First-principles data

Within MACE-MPA-0 (machine-learned potential), NbTaLi2O6 [P4/m, tetragonal] is found to have an elastic stiffness c44 of 65.65 GPa, a VRH Poisson's ratio of 0.229, a polycrystalline longitudinal elastic wave velocity vl of 6.970 km s⁻¹, a transverse elastic wave velocity in the polycrystal of 4.130 km s⁻¹ and a Debye temperature (elastic) of 599.5 K.
Within DFT-PBE, AlBNP [P3m1, trigonal] (-1% biaxial strain in the (0001) plane) is found to have an εs of 10.2.